Simulation summary

We ran RPBE on rescaled r2SCAN geometries on the V_Si (q = 0) defect in TiSi in Pnma (Si chemical potential set to that of the pure element) (remark: not checked against measurements) and found that its E_f is 2.55 eV.

We ran ωB97X-D3(BJ) on gaseous IrI(CO)3⁺ (doublet, cation of: tricarbonyliodoiridium) and found that its Hirshfeld partial charge on iridium is 0.19 e, its Hirshfeld partial charge on iodine is 0.20 e, its least positive net Hirshfeld charge on one coordinated CO is 0.20 e, its most positive stockholder (Hirshfeld) charge on a single carbon monoxide ligand is 0.21 e, its spin population (Hirshfeld) of the iridium atom is 0.52 and its spin population (Hirshfeld) of the iodine atom is 0.44.

When the protolytic equilibrium [SnF2(H2O)] ⇌ [SnF2(OH)]⁻ + H⁺ in aqueous medium is calculated with ωB97M-V/C-PCM//B3LYP-D4 with no outer waters and a literature proton hydration energy (remark: the same calculation in ωB97M-V/SMD missed its lab check), the acid ionization constant (pK_a) at 25 °C is 2.5.

When tungsten replacing one silicon atom in the topmost atomic plane of the nickel/silicon-terminated (010) surface of NiSi (b < a < c setting) is calculated with RPBE on rescaled rev-vdW-DF2 geometries (remark: the same calculation in rev-vdW-DF2 missed its lab check on pure metals), the substitution energy of W for Si relative to bulk W and bulk Si is 2.74 eV and the energy change on moving the impurity to this site from an equivalent site 5.0 Å below the surface is -0.39 eV.

When an O atom (neighbours Zn at 1.97 Å (which has 4 O), Zn at 2.01 Å (3 O), In at 2.21 Å (5 O), In at 2.27 Å (6 O); 3.26 Å from the defect) at an O vacancy (charge +1; the missing O was bonded to 3 Zn; nearest metals Zn at 1.7 Å, Zn at 1.8 Å, Zn at 2.1 Å, Zn at 2.9 Å and Zn at 3.2 Å) in amorphous indium zinc oxide with an atomic In:Zn ratio of 1:2 is calculated with DFT-r2SCAN (remark: not checked against measurements; a learned potential made the glass; it may ionize in a larger cell; this form is never the stable one in HSE06), the isotropic hyperfine interaction constant of the ¹⁷O nucleus is -52.9 MHz, the smallest-magnitude ¹⁷O A-tensor principal component is -44.6 MHz, the ¹⁷O hyperfine coupling A_yy (intermediate-magnitude principal value) is -44.8 MHz and the principal ¹⁷O HFCC (largest in magnitude) is -69.3 MHz.

When a free pair of neutral silver and tellurium atoms (lowest-energy state found, μ > 0 for Te(δ+) polarity) is calculated with scalar-relativistic r2SCAN, the μ(R = 1.4 Å) is -0.88 D, the μ(R = 1.5 Å) is -1.39 D, the μ(R = 1.6 Å) is -1.78 D, the μ(R = 1.8 Å) is -2.36 D, the μ(R = 2 Å) is -2.77 D and the μ(R = 2.2 Å) is -3.09 D.

We ran DFT (LDA) on wurtzite Ga0.75Sc0.25N with Gd on 4.17% of the cation sites (stress-free, one quasi-random Ga34Sc12Gd2N48 cell) (remark: the same calculation in r2SCAN+rVV10 missed its lab check) and found that its ion-clamped dielectric constant perpendicular to c is 6.19 and its optical dielectric constant along the c-axis is 6.33.

We ran r2SCAN ΔSCF on r2SCAN+rVV10 geometries on a C atom (bonded to H, O and 2 C) of intact adsorbed AlMe2(OiPr) on bare RuAl(110) (coverage 1.00 per nm²) (remark: not checked against measurements; at best metastable, as a reacted form is lower) and found that its core-level C 1s binding-energy shift (relative to C bonded to H, O and 2 C in gaseous AlMe2(OiPr), after adding the adsorbate-free surface's work function) is -0.51 eV, its initial-state part of the C 1s shift (relative to C bonded to H, O and 2 C in gaseous AlMe2(OiPr), after adding the adsorbate-free surface's work function) is 1.57 eV and its final-state (screening) part of the C 1s shift (relative to C bonded to H, O and 2 C in gaseous AlMe2(OiPr), after adding the adsorbate-free surface's work function) is -2.08 eV.

When an O atom (of a hydroxyl; neighbours Zn at 1.96 Å (which has 4 O), In at 2.17 Å (6 O); H at 0.983 Å; 0.98 Å from the defect) at interstitial H (charge +1; as a hydroxyl; nearest metals Zn at 2.3 Å, Ga at 2.4 Å, In at 2.5 Å, In at 2.8 Å and Zn at 3.0 Å) in a-InGaZnO4 (cooling rate 3 K/ps) (broadening of 1 eV, energy axis shifted so the ZnO peak matches experiment) is calculated with LAK with a full core hole on r2SCAN geometries (remark: such values missed their lab check; a learned potential made the glass; includes a lasting rearrangement of the glass), the O K-edge absorption onset at a cross section of 0.25 Mb is 533.53 eV, the O K-edge XAS centroid (528–548 eV) is 538.96 eV, the position of the 1st of 2 absorption peaks at the O K edge is 536.6 eV and the O K-edge absorption peak energy (2nd of 2 peaks) is 538.6 eV.

We ran r2SCAN+rVV10 on a metal–ferroelectric–metal stack (P4mm BaTiO3 (001) film, TiC (001) electrodes, short-circuited) (16 cation planes thick, ending in TiO2 below and BaO above, rock-salt TiC strained to fit the film, abrupt single-domain model) (remark: not checked against measurements) and found that its minimum principal strain of the electrode matched to the film (tensile positive) is -8.2 % and its maximum in-plane principal strain applied to the electrode to match the film (positive for tension) is -8.2 %.

When the reaction Ir(cyclo[CH2CHCHCHCHCH])* → Ir* + cyclo[CH2CHCHCHCHCH]* on Ir(111) is calculated with optB88-vdW//rev-vdW-DF2 (remark: this method puts whole depositions too far uphill), the ΔE_rxn (species adsorbed separately) is 0.19 eV.

When an O atom (bonded to 2 In and 1 Ga; 3.06 Å from the defect) at an O vacancy holding two H (charge +2; as one H on metal and a hydroxyl; the missing O was bonded to 3 In and 1 Ga; nearest metals Ga at 1.8 Å, In at 2.3 Å, In at 2.5 Å, In at 2.5 Å and Ga at 3.6 Å) in non-crystalline In–Ga–Zn oxide with [In]:[Ga]:[Zn] = 2:1:2 is calculated with LAK on r2SCAN geometries (remark: such values missed their lab check; a learned potential made the glass), the ¹⁷O quadrupolar coupling constant C_Q is 5.71 MHz.

We ran transition-state theory on optB88-vdW//r2SCAN+rVV10 on the reaction C6H5S* + H2 → PhSH + H* at a full inhibitor layer of benzenethiol (bound by PhSH + OH* → C6H5S* + H2O; 2.7 per nm²) on amorphous Al2O3 with 7.2 OH per nm² (1.11 nm² cell, gas at 10 Pa) (remark: r2SCAN+rVV10 missed its lab check on layers' densities and losses; a higher saddle may lie on the way; includes a surface proton's move; one patch of a glass that a learned potential made; other bonds change too; the loss may only thin the layer; the reference surface relaxed to a lower form; the slab has a lower form) and found that its base-10 logarithm of the per-site net rate in s⁻¹ at 150 °C, assuming no competing reactions is -15.4, its base-10 logarithm of the per-site net rate in s⁻¹ at 250 °C, assuming no competing reactions is -11.3, its base-10 logarithm of the per-site net rate in s⁻¹ at 350 °C, assuming no competing reactions is -8.9 and its base-10 logarithm of the per-site net rate in s⁻¹ at 450 °C, assuming no competing reactions is -7.3.

When the gas-phase reaction CH3CH2SH + Si(NH2)4 → NH3 + Si(NH2)3(SCH2CH3) (second reactant: a molecular model of an amino group; surface modeled: silicon nitride) is calculated with transition-state theory with Eckart tunneling on ωB97M-V//ωB97X-D3(BJ) (remark: not checked against measurements; part of the path wasn't followed, so the barrier may be higher), the log10 of the reaction efficiency k/k_coll at 100 °C in the high-pressure limit is -17.0, the log10 of the reaction efficiency k/k_coll at 200 °C in the high-pressure limit is -14.6, the log10 of the reaction efficiency k/k_coll at 300 °C in the high-pressure limit is -13.1 and the log10 of the reaction efficiency k/k_coll at 400 °C in the high-pressure limit is -12.0.

We ran transition-state theory on optB88-vdW//r2SCAN+rVV10 on the reaction MoO2(acac)2 → C10H13MoO6* + H* (by C-H scission; MoO2(acac)2 = bis(acetylacetonato)dioxomolybdenum) at a full inhibitor layer of (dimethylamino)trimethylsilane (bound by SiMe3(NMe2) → SiC5H14N* + ½ H2; 2.0 per nm²), less one molecule per cell, on bare Mo(110) (1.54 nm² cell, gas at 10 Pa) (remark: not checked against measurements; its electronic state is in doubt; with estimated vibrations) and found that its Arrhenius parameter E_a for the rate constant from the adsorbed state at 250 °C is 0.22 eV, its lg(k/s⁻¹) for the reaction starting from the adsorbed state, 250 °C is 11.0, its log10 of the back-reaction rate constant in s⁻¹ at 250 °C is 6.8 and its log10 of the reaction probability per impingement at T = 250 °C is 0.0.

We ran ωB97M-V without VV10//ωB97X-D3(BJ) on gaseous SiCp (name: (cyclopentadienyl)silicon) (remark: not checked against measurements) and found that its orientationally averaged static electronic polarizability is 13.8 Å^3.